Simulation summary

[DFT-PBEsol] NbRu₂CN₂ (space group Amm2): density of states within about 0.2 eV of the Fermi level = 0.607 states/eV per atom, Drude plasma energy (mean over directions) = 3.355 eV, resistivity times mean free path, ρλ (mean over directions) = 12.30 10⁻¹⁶ Ω m²